Simulation summary

Crystal, Symmetry, Case, Functional, Remark, Result
trifluorosilane (SiHF3), Cmc2_1, at 1.5 GPa, HSE06+D3, -, lowest optical phonon at the zone centre (negative if imaginary) 48.26 cm⁻¹
CdBeSSe, P-4m2, -, DFT (PBEsol), -, electron effective mass 0.18 electron masses
MoRh5, P-62m, -, DFT (PBEsol), -, lowest optical phonon at the zone centre (negative if imaginary) 156.6 cm⁻¹; resistivity from phonons at 300 K (in the basal plane) 19.10 μΩ cm; resistivity from phonons at 300 K (along c) 11.46 μΩ cm; electron-phonon coupling constant λ 0.363; electrons' mean free path at 300 K 5.644 nm
Ba4PCl5, Immm, -, DFT (r2SCAN), -, volume 36.1 Å³ per atom
HgSiN2, I-42d, on the lattice of CdSiN2, DD-RSH-CAM, -, theoretical band gap 2.08 eV
Ag2Al, I4/mmm, -, SevenNet-0 (machine-learned potential), -, formation energy -0.07 eV per atom
RbAgF2, R-3m, -, DFT (r2SCAN), -, electron effective mass 1.00 electron masses
Rb2NaZnF6, Fm-3m, -, WC, "doubtful: the average over energy may be far from the value at the Fermi level itself, and can even change the other way", density of states within about 0.2 eV of the Fermi level 0.860 states/eV per atom